Simulation summary

Q: What does SG4 give for the (10-10) face of Hf3PtAl3Ge2 (space group P-62m) (11.7 Å thick layer)?
A: The D(E) averaged from about 0.2 eV below to about 0.2 eV above E_F is 0.543 states/eV per atom.

Task: estimate the TASK result for the (100) face of Hf2Nb2CN2 (space group Imm2) (11.0 Å thick layer).
Answer: D(E) averaged from about 0.2 eV below to about 0.2 eV above E_F 0.376 states/eV per atom

Task: estimate the HISS result for the (100) face of AgCu (space group P4/nmm) (8.5 Å thick layer).
Answer: D(E) averaged from about 0.2 eV below to about 0.2 eV above E_F 0.233 states/eV per atom

Task: estimate the BEEF-vdW result for LaPtRhGe2 (space group P4/nmm).
Answer: D(E) averaged from about 0.2 eV below to about 0.2 eV above E_F 0.478 states/eV per atom

Task: estimate the v2-sregTM result for the (100) face of CaCo2BP (space group I4mm) (7.2 Å thick layer).
Answer: D(E) averaged from about 0.2 eV below to about 0.2 eV above E_F 0.523 states/eV per atom

Task: estimate the hybrid DFT (HSE06) result for the (110) face of Heusler VNi2Ga (6.1 Å thick layer).
Answer: D(E) averaged from about 0.2 eV below to about 0.2 eV above E_F 0.619 states/eV per atom

Q: What does DFT (LDA) give for the (10-10) face of Ni6Ge2Si (space group P-62m) (11.1 Å thick layer)?
A: The D(E) averaged from about 0.2 eV below to about 0.2 eV above E_F is 0.559 states/eV per atom.

Task: estimate the DFT (r2SCAN) result for the (11-20) face of FeCo4Ni3 (space group R3m) (4.9 Å thick layer).
Answer: D(E) averaged from about 0.2 eV below to about 0.2 eV above E_F 0.894 states/eV per atom, spin polarization near E_F -58.70 % and largest single-site spin moment (m_max) 3.263 Bohr magnetons